Computed values

Within PBEsol on HSE06 geometries, Mg on Al's site next to O on N's site in wurtzite AlN in P63mc (charge +1, spin 1/2, about Cs symmetry, nucleus: Mg with 3 N at 1.98 to 2.21 Å and 1 O at 2.02 Å, part of the defect, 2.21 Å from the atom with the most spin) (remark: the isotropic part lacks core polarization) is found to have a ²⁵Mg isotropic hyperfine coupling constant of 4.21 MHz and an anisotropic ²⁵Mg hyperfine coupling constant b (A∥ = a + 2b) of -1.23 MHz.